Simulation summary

Task: estimate the r²SCAN+rVV10 result for tetragonal CdGeAs2(100)/cubic Si(110).
Answer: work of separation 1.68 J/m^2, shortest nearest-neighbour distance across the interface 2.32 Å and interface dipole barrier -0.795 eV

Task: estimate the r²SCAN+rVV10 result for Im-3m Na(111) on P63/mmc Cr2AlC(0001), fit 2.
Answer: work of separation 1.39 J/m^2, shortest nearest-neighbour distance across the interface 2.83 Å and contact potential difference Φ(Na) − Φ(Cr2AlC) -2.07 eV

Task: estimate the r²SCAN+rVV10 result for Ia-3 La2O3(110) on Fd-3m Si(110).
Answer: work of separation 1.95 J/m^2, shortest nearest-neighbour distance across the interface 1.70 Å and interface dipole barrier -3.75 eV

Q: What does r²SCAN+rVV10 give for Cr(110) on Mo-ended MoC(0001) (tungsten carbide structure)?
A: The work of separation is 4.61 J/m^2, the W_ad (capped at 2γ_metal) is 4.61 J/m^2, the equilibrium contact angle is 62.0 deg and the interfacial distance is 2.33 Å.